Simulation summary

r2SCAN meta-GGA predicts that the 10 O atoms (those within 4 Å of the defect) at an O vacancy (charge 0; the missing O was bonded to 2 Ga and 1 Zn; nearest metals Zn at 1.4 Å, Ga at 1.7 Å, Ga at 2.8 Å, Ga at 3.6 Å and In at 3.7 Å) in underdense amorphous InGaZnO4 of density 5.24 g/cm³ (remark: not checked against measurements; a learned potential made the glass) has an average initial-state O 1s BE shift vs. the same atoms in the defect-free cell of 0.08 eV.